First-principles data

compound; system; theory; remark; infrared intensity per cell for polarization perpendicular to the surface [km/mol]
otherwise H-passivated (110) surface of Si; band of the bend of H bonded to two Si (one mode per cell) at the reacting site after the step SiH3* → SiH* + H2(g) (at two bonded surface atoms (Si-SiH3 and Si-H)), 1.3 nm² cell; rev-vdW-DF2; "not checked against measurements; the product may have lower forms"; 1.5
H-covered In0.5Ga0.5P(001)-2×2; "band of the rock of CH3 bonded to Zn (2 modes per cell) at the reacting site after the step Zn(CH3)2(g) + H* → ZnCH3* + CH4(g) (at a surface P atom; with one H on each dimer), 1.3 nm² cell"; r2SCAN+rVV10; "not checked against measurements; the product may have lower forms"; 5.2